Calculated properties

Ga3AlIn2Sb6 (space group Cm)
functional: r2SCAN
remark: doubtful: the cell and its end members may not have kept one structure
mixing energy relative to GaAlSb2 and GaInSb2 in the Cm structure: 3.609 meV/atom